First-principles data

1. amorphous InGaZnO4 of low density (5.53 g/cm³), O atom (neighbours In at 2.05 Å (which has 5 O), In at 2.11 Å (4 O), In at 2.12 Å (6 O); 3.26 Å from the defect) at an O vacancy (charge +1; the missing O was bonded to 3 In and 1 Ga; nearest metals In at 1.8 Å, Ga at 2.0 Å, In at 2.5 Å, In at 2.6 Å and Zn at 3.2 Å): LAK on r²SCAN geometries (remark: a learned potential made the glass; this form is never the stable one in HSE06) site-projected s spin magnetisation (PAW sphere) 0.004 electrons, p-projected spin density integrated over the atomic PAW sphere 0.057 electrons